Computed values

formula; space group; case; expt.; functional; remark; result
PtCu₅; C2/m; -; -; PBEsol; -; electronic density of states near the Fermi level (within about 0.2 eV) 0.328 states/eV per atom
Nb3Mo3PtAl; Pmm2; -3% uniaxial strain along [100]; -; PW91; -; electronic density of states near the Fermi level (within about 0.2 eV) 1.108 states/eV per atom
WP₂ (tungsten diphosphide); C2/m; +3% uniaxial strain parallel to [001]; -; PBEsol; -; "electronic density of states near the Fermi level (within about 0.2 eV) 0.231 states/eV per atom; strain energy 12.18 meV atom⁻¹; uniaxial stress (+ tensile, − compressive) 9.168 GPa"
Ni2Al; P-3m1; -; -; vdW-DF-C09; -; electronic density of states near the Fermi level (within about 0.2 eV) 0.526 states/eV per atom
Si5C4Ge; R3m; -; -; GFN1-xTB (tight binding); -; "electronic density of states near the Fermi level (within about 0.2 eV) 0.173 states/eV per atom; elastic stiffness constant C11 236.9 GPa; elastic stiffness constant C12 77.20 GPa; elastic stiffness constant C13 28.51 GPa; elastic stiffness constant C33 118.5 GPa; elastic stiffness constant C44 -30.63 GPa"
CoRh; P6̄m2; -; -; PBE; -; "electronic density of states near the Fermi level (within about 0.2 eV) 1.133 states/eV per atom; average band velocity magnitude at E_F 3.521 10⁵ m/s; spin polarisation near the Fermi level -21.34 %; max. atomic spin moment m_s 1.930 Bohr magnetons"
Ru₂IrNi; Pmm2; -; -; PBEsol; -; "electronic density of states near the Fermi level (within about 0.2 eV) 1.192 states/eV per atom; average band velocity magnitude at E_F 3.108 10⁵ m/s"
hafnium indium carbide MAX phase; -; -; -; r2SCAN+SOC; -; electronic density of states near the Fermi level (within about 0.2 eV) 0.233 states/eV per atom
CrMoN₂; P6₃/mmc; +1.2% (0001) biaxial strain; -; PBE; -; "electronic density of states near the Fermi level (within about 0.2 eV) 0.663 states/eV per atom; strain energy 5.924 meV atom⁻¹; average in-plane stress (tensile positive) 7.739 GPa"
RuCuAl₄; Cmmm; -1% (100) biaxial strain; -; LAK; -; electronic density of states near the Fermi level (within about 0.2 eV) 0.289 states/eV per atom
Mn2Sb; P4/nmm; -; ordered moment = 3.9 μB (for Mn, site II, neutron diffraction); PBEsol; not the ground state; "electronic density of states near the Fermi level (within about 0.2 eV) 0.908 states/eV per atom; max. atomic spin moment m_s 2.906 Bohr magnetons"
ZrPtAs₂Br₂; Pm; -; -; LDA; -; electronic density of states near the Fermi level (within about 0.2 eV) 0.259 states/eV per atom
NbWTe₄; Cm; -; -; PBE; -; electronic density of states near the Fermi level (within about 0.2 eV) 0.525 states/eV per atom
Ba₂FeNbO₆ (barium iron niobate); P4/mmm; +3% (001) biaxial strain; -; PBE; not the ground state; "electronic density of states near the Fermi level (within about 0.2 eV) 0.211 states/eV per atom; spin polarisation near the Fermi level -39.41 %; max. atomic spin moment m_s 3.725 Bohr magnetons; strain energy 19.22 meV atom⁻¹; average in-plane stress (tensile positive) 7.047 GPa"
ZrTi3TaN5; I4mm; -; -; r²SCAN; -; electronic density of states near the Fermi level (within about 0.2 eV) 0.390 states/eV per atom
CaF2-type nickel disilicide; -; +2.4% [001] uniaxial strain, lateral dimensions fixed; -; PBE; -; "electronic density of states near the Fermi level (within about 0.2 eV) 0.309 states/eV per atom; average band velocity magnitude at E_F 6.970 10⁵ m/s; strain energy 4.057 meV atom⁻¹; uniaxial stress (+ tensile, − compressive) 4.008 GPa"
simple cubic Bi; Pm-3m; -; -; SCAN; -; "electronic density of states near the Fermi level (within about 0.2 eV) 0.541 states/eV per atom; average band velocity magnitude at E_F 17.25 10⁵ m/s"
PtMoTe₄; P6̄m2; -2% (0001) biaxial strain; -; LDA; -; electronic density of states near the Fermi level (within about 0.2 eV) 0.407 states/eV per atom
AgCu; P3m1; -1.5% (112̄0) biaxial strain; -; LDA; -; "electronic density of states near the Fermi level (within about 0.2 eV) 0.270 states/eV per atom; average band velocity magnitude at E_F 11.48 10⁵ m/s; average in-plane stress (tensile positive) -2.407 GPa"
TiNbGa2; Pmmm; -0.75% biaxial strain in the (001) plane; -; SCAN; -; "electronic density of states near the Fermi level (within about 0.2 eV) 0.431 states/eV per atom; average band velocity magnitude at E_F 5.264 10⁵ m/s; strain energy 1.384 meV atom⁻¹; average in-plane stress (tensile positive) -2.149 GPa"
RuCo₃Si₄; R3; -; -; LDA; -; "electronic density of states near the Fermi level (within about 0.2 eV) 0.733 states/eV per atom; max. atomic spin moment m_s 0.000 Bohr magnetons"
CoSn₂ (cobalt distannide); I4/mcm; +3% (001) biaxial strain; -; revPBE; -; electronic density of states near the Fermi level (within about 0.2 eV) 0.499 states/eV per atom
ZnO; P4/nmm; -; -; LDA; doubtful; electronic density of states near the Fermi level (within about 0.2 eV) 0.051 states/eV per atom
Cs₂AuInI₆; P4/mmm; -; -; LDA; -; electronic density of states near the Fermi level (within about 0.2 eV) 0.122 states/eV per atom